## amorphous SiO2 with a surface OH concentration of 4.1 × 10¹⁴ cm⁻², etch step (*O)3SiF + HCl(g) → (*O)2SiClF + *OH (HCl breaking the Si-O back bond), reactant-state bonds at one Si centre: r(Si–F) = 1.59 Å, r(Si–O) = 1.60/1.63/1.63 Å, cell area = 1.45 nm²
HSE06-D3(BJ)//r2SCAN+rVV10 results
remark: r2SCAN+rVV10 missed its lab check on barriers; one patch of a glass that a learned potential made; one site of one small amorphous model; the reference surface relaxed to a lower form; the surface is metastable, as it has a lower form
activation energy E_a, referenced to the adsorbed state: 1.44 eV
apparent activation barrier relative to the separated reactants: 0.98 eV
activation energy of the reverse reaction: 1.53 eV

## fluorine-passivated Si(100)-2×1 surface with one fluorine atom on each dimer atom, etch step (*Si)2(*SiF)SiF + HF(g) → (*Si)(*SiF)SiF2 + *SiH (HF breaking the Si-Si back bond; doped with As; As in place of a subsurface Si, two bonds from the site), periodic slab with a lateral area of 1.18 nm²
HSE06-D3(BJ)//r2SCAN+rVV10 results
remark: r2SCAN+rVV10 missed its lab check on barriers; a state is metallic, and so sensitive to the k-mesh; for very heavy doping, and the dopant's effect is uncertain by about 0.1 eV; its electronic state is in doubt
forward barrier from the adsorbed state: 1.76 eV
transition state energy E_TS referenced to the free reactants: 1.42 eV
reverse barrier height: 1.93 eV